DFT results

At the HSE06 hybrid DFT level, the (110) surface of TlCuHfS3 in Cmcm (3.5 Å film) shows an E_vac − E_CBM of 3.8 eV.
At the r2SCAN+rVV10 level, the (10-10) surface of MgYNi2Si2 in P-3m1 (13.9 Å film) shows a vacuum work function of 4.8 eV.
According to r2SCAN meta-GGA, a substitutional cobalt impurity at the copper site in L12 AuCu3 in Pm-3m (1 in 24) has a substitution energy E_sub of 0.6 eV.
According to DFT (PBEsol), a neutral rhodium antisite on the molybdenum site in Mo2RhPt in P4/mmm (32-atom cell) has a DOS near EF (about ±0.4 eV) of 0.787 states/eV per atom.
According to r2SCAN meta-GGA, a substitutional arsenic impurity at the silicon site in full-Heusler MnCo2Si (1 in 8) has a substitution energy E_sub of 1.1 eV.
At the DFT (PBEsol) level, a (110)-oriented surface of ZrAgAl in Cmcm (9.1 Å film) shows a vacuum work function of 3.4 eV.
At the HSE06 hybrid DFT level, a (110)-oriented surface of MnFe2PdNi2 in P4/mmm (5.5 Å film) shows a calculated band-gap energy of 0.0 eV.
According to DFT (PBEsol), a (010)-oriented surface of AuGaS2 in Cc (12.6 Å film) has a calculated band-gap energy of 1.3 eV.
According to HSE06 hybrid DFT, a neutral missing oxygen atom (site 3 of 3) in La3InO3 in C2/m (28-atom cell, from the pure elements) (remark: doubtful: it includes the strain energy of another functional's geometry) has an E_form of 6.3 eV.
According to DFT-LDA, a (100)-oriented surface of ZrNi5B2 in Immm (5.1 Å film) has a vacuum work function of 4.5 eV.
At the r2SCAN meta-GGA level, ThTlAuS3 in Cmcm shows a me* of 0.59 m_e.
At the r2SCAN meta-GGA level, a substitutional lutetium impurity at the yttrium site (17-fold site) in YSi3 in I4/mmm (1 in 8) shows a substitution energy E_sub of 0.3 eV.
At the PET-OMAD-S (machine-learned potential) level, Cs2PdS2 in Cmc2_1 shows a lowest ω_opt(Γ) (< 0 if imaginary) of 13.75 cm-1.
According to DFT (PBEsol), a neutral niobium antisite on the selenium site (site 2 of 3) in a sheet of Nb2Mo3S7Se3 (30-atom cell) has a DOS near EF (about ±0.4 eV) of 0.317 states/eV per atom.
According to HSE06 hybrid DFT, Pt8AgPd3Ge4 in Cm has a DOS near EF (about ±0.4 eV) of 0.243 states/eV per atom and a Pt2PdGe–Pt2AgGe mixing energy (C2/m endmembers as reference) of 1.390 meV per atom.
According to HISS, a neutral nitrogen interstitial in Sr3GaO in Pm-3m (40-atom cell) has a DOS near EF (about ±0.4 eV) of 0.505 states/eV per atom.